DFT results

We ran DFT-PBE on Pd substituting for Ag (site 2 of 3) in MgAg5Cd4 in P4/mmm (20% Pd) and found that its density of states within about 0.4 eV of the Fermi level is 0.285 states/eV per atom.